- Ti2N (P42/mnm), Cr migration by the vacancy mechanism, on Ti's site, paired with a vacancy of Ti: r²SCAN magnetic moment of Cr (in the lowest state) 2.20 μB, relaxation volume (in the lowest state) -5.9 Å³, shortest Cr-N distance (in the lowest state) 2.00 Å